First-principles data

Crystal; Case; Method; Remark; E_coads(with ZPE) − E_coads(without ZPE) for both molecules before reaction [eV]; Zero-point contribution to ΔE_rxn from separated reactants to separated products [eV]
silylated a-SiO2 (OSiMe3: 2.1 nm⁻², OH: 2.1 nm⁻²); etch step (*O)3Si(OSi(CH3)3) + HF(g) + H2O(g) → (*O)2SiF(OSi(CH3)3) + *OH + H2O(g) (HF breaking the Si-O back bond, with H2O as the proton's relay), initial d(Si-O) = 1.59, 1.61, 1.65, 1.65 Å at the reacting Si, 1.61 Å bond broken, cell area 1.45 nm²; r²SCAN+rVV10; "one patch of a glass that a learned potential made; one site of one small amorphous model"; 0.18; 0.09